At the DFT-LDA level, Pb₂Ge₂STe₃ (R3m, No. 160) (+2.4% biaxial strain in the (0001) plane) shows a calculated direct gap E_g,dir of 0.447 eV.
According to r2SCAN meta-GGA, Mg₃SnO (magnesium tin oxide) (Pm3̄m, No. 221) has a cell volume per atom of 16.4 Å^3/atom.
At the vdW-DF2 level, YCu₂Sn intermetallic (I4/mmm, No. 139) (on the lattice of YRh2Sn) shows an electronic density of states near the Fermi level (within about 0.2 eV) of 0.377 states/eV per atom and a mean Fermi speed of 7.141 10⁵ m/s.
According to AM05, Zn₂GeSiN₄ (I4̄2m, No. 121) has a cell volume per atom of 10.8 Å^3/atom.
At the DFT-LDA level, TiWS₂Te₂ (P6̄m2, No. 187) shows a largest local spin magnetic moment μ_spin of 0.000 μ_B.
According to MACE-MPA-0 (machine-learned potential), SrPt₃P (strontium platinum phosphide) (I4mm, No. 107) has a bulk modulus B of 120 GPa.
At the DFT-LDA level, Ti₂W₂CN (I4̄m2, No. 119) (remark: doubtful: it includes the strain energy of another functional's geometry) shows an enthalpy of formation of -0.73 eV atom⁻¹.
According to EAM (force field), TaTiW₈ intermetallic (P1̄, No. 2) has an isotropic shear modulus μ (Hill approximation) of 130.4 GPa, a Hill-averaged Young's modulus of 335.4 GPa, a frequency of the highest optical mode at Γ in the computed cell of 290.2 1/cm, an E_mix (ref. TiW₄ and TaW₄, both C2/m) of 8.083 meV atom⁻¹, a ν_H of 0.286 and a longitudinal wave velocity of the polycrystalline aggregate of 5.000 km/s.
According to r2SCAN meta-GGA, ScGaAl₂N₄ (scandium gallium aluminum nitride) (P4̄2m, No. 111) (+1.5% biaxial strain in the (001) plane) has a cell volume per atom of 11.8 Å^3/atom.
At the r2SCAN+rVV10 level, Sn₂WMoS₈ (tin tungsten molybdenum sulfide) (P3m1, No. 156) shows a softest optical mode frequency at q = 0 (negative if unstable) of -35.17 1/cm.
At the r2SCAN meta-GGA level, Tl₄H₂SeSBr₂ (Pm, No. 6) shows an enthalpy of formation of -0.59 eV atom⁻¹.
According to r2SCAN meta-GGA, Cu₂HgIn₂Se₃S₂ (Cm, No. 8) has a mean S–neighbor distance (4 nearest neighbors) of 2.403 Å and a mean Se–neighbor distance (4 nearest neighbors) of 2.583 Å.
According to DFT (PBEsol), CsLaTe2 (P63/mmc) has a hole effective mass (harmonic mean over directions) of 0.630 m_0, an isotropic shear modulus μ (Hill approximation) of 14.07 GPa, a Hill-averaged Young's modulus of 35.88 GPa, a C11 of 42.11 GPa and a C12 of 18.24 GPa.
At the r2SCAN meta-GGA level, NaAgGa₂S₂Te₂ (C2, No. 5) shows a static k value of 10.2.
At the Stillinger-Weber (force field) level, Cd2Zn3STe4 (R3m) shows a softest optical mode frequency at q = 0 (negative if unstable) of 32.80 1/cm.
According to DFT (PBEsol), LuZnPO (R-3m) has a Debye temperature (elastic) of 377.4 K.